First-principles data

r2SCAN+rVV10 run on one Au atom on a free-standing pristine WS2 monolayer with the trigonal prismatic 1H structure, where the adatom comes to rest (remark: this method missed its lab check) finished: out-of-plane distance from the centre plane of the sheet = 3.87 Å
r2SCAN+rVV10 run on single Na atom on S-deficient freestanding monolayer 1T-HfS2, with a closest pair of S atoms removed from the top and bottom surfaces, at the site with the largest binding energy finished: out-of-plane distance from the centre plane of the sheet = 3.27 Å, Bader partial charge of sodium = 0.91 e, nearest-neighbor Na–S distance = 2.69 Å
r2SCAN+rVV10 run on one Fe atom on free-standing pristine monolayer 1T-PtSe2, at the transition state for passing through finished: out-of-plane distance from the centre plane of the sheet = 2.47 Å, Bader partial charge of iron = 0.72 e, nearest-neighbor Fe–Se distance = 2.34 Å, nearest-neighbor Fe–Pt distance = 2.58 Å, energy cost of deforming the sheet = 0.64 eV
r2SCAN+rVV10 run on single Rh atom on S-deficient freestanding monolayer 1T-SnS2, with a closest pair of S atoms removed from the top and bottom surfaces, where the adatom comes to rest (remark: this method missed its lab check) finished: out-of-plane distance from the centre plane of the sheet = 0.80 Å
rev-vdW-DF2 run on W adatom on free-standing 1L 1H-TaS2 with one V_Ta point defect, where the adatom comes to rest (remark: the same calculation in r2SCAN+rVV10 missed its lab check) finished: out-of-plane distance from the centre plane of the sheet = 0.00 Å
r2SCAN+rVV10 run on Ta single atom on pristine 1T-phase ZrS2 monolayer, free-standing, TS for passing through the sheet finished: out-of-plane distance from the centre plane of the sheet = 0.91 Å, Bader partial charge of tantalum = 1.43 e, nearest-neighbor Ta–S distance = 2.27 Å, nearest-neighbor Ta–Zr distance = 2.84 Å, energy cost of deforming the sheet = 5.80 eV
r2SCAN+rVV10 run on free-standing defect-free H-phase WSe2 monolayer with one W adatom, at 2% biaxial tensile strain, where the adatom comes to rest (remark: this method missed its lab check) finished: out-of-plane distance from the centre plane of the sheet = 3.17 Å
r2SCAN+rVV10 run on Cr single atom on defective free-standing 1H-MoSe2 monolayer with a seven-atom vacancy (1 Mo + its 6 Se neighbours), at the site with the largest binding energy (remark: a lower state that displaces an atom of the sheet isn't counted) finished: out-of-plane distance from the centre plane of the sheet = 0.00 Å, Bader partial charge of chromium = 0.56 e, Hirshfeld-partitioned spin magnetization on Cr = 4.08 μ_B, spin moment of the whole cell (N↑ − N↓) = 0 μ_B, nearest-neighbor Cr–Mo distance = 3.06 Å
r2SCAN+rVV10 run on one Mo atom on freestanding single-layer h-BN with an isolated B monovacancy, TS for passing through the sheet finished: out-of-plane distance from the centre plane of the sheet = 0.24 Å, Bader partial charge of molybdenum = 1.48 e, Hirshfeld-partitioned spin magnetization on Mo = 2.38 μ_B, spin moment of the whole cell (N↑ − N↓) = 3 μ_B, nearest-neighbor Mo–N distance = 1.89 Å, energy cost of deforming the sheet = 1.46 eV
r2SCAN+rVV10 run on one Li atom on suspended graphene with a H-saturated double vacancy, each of its 4 edge atoms bearing one H, where the adatom comes to rest (remark: this method missed its lab check) finished: out-of-plane distance from the centre plane of the sheet = 1.66 Å
r2SCAN+rVV10 run on one W atom on free-standing graphene with a six-atom hole (one ring) whose 6 rim atoms are replaced by N, where it lands (remark: this method missed its lab check) finished: out-of-plane distance from the centre plane of the sheet = 0.00 Å
r2SCAN+rVV10 run on one cobalt atom on an unsupported 1H-WS2 monolayer with a pair of sulfur vacancies stacked directly above one another in the two faces, where the adatom comes to rest (remark: this method missed its lab check) finished: out-of-plane distance from the centre plane of the sheet = 1.86 Å
r2SCAN+rVV10 run on single Mo adatom on free-standing pristine graphene under 2% biaxial tensile strain, TS for passing through the sheet finished: out-of-plane distance from the centre plane of the sheet = 0.30 Å, Bader partial charge of molybdenum = 1.51 e, Hirshfeld-partitioned spin magnetization on Mo = 0.67 μ_B, spin moment of the whole cell (N↑ − N↓) = 0 μ_B, nearest-neighbor Mo–C distance = 1.93 Å, energy cost of deforming the sheet = 13.01 eV
r2SCAN+rVV10 run on single Al atom on Se-deficient freestanding monolayer 1T-PtSe2, with a closest pair of Se atoms removed from the top and bottom surfaces, TS for passing through the sheet finished: out-of-plane distance from the centre plane of the sheet = 0.00 Å, Bader partial charge of aluminum = 1.95 e, Hirshfeld-partitioned spin magnetization on Al = 0.01 μ_B, spin moment of the whole cell (N↑ − N↓) = 1 μ_B, nearest-neighbor Al–Pt distance = 2.27 Å, energy cost of deforming the sheet = 1.47 eV
r2SCAN+rVV10 run on one Mg atom on defect-free freestanding single-layer GaS, where the adatom comes to rest (remark: this method missed its lab check) finished: out-of-plane distance from the centre plane of the sheet = 5.59 Å
r2SCAN+rVV10 run on Ti single atom on freestanding 1H-MoS2 (monolayer) with a 21.8° tilt grain boundary of 5-7 dislocation cores and S-S bonds, where the adatom comes to rest (remark: this method missed its lab check) finished: out-of-plane distance from the centre plane of the sheet = 0.00 Å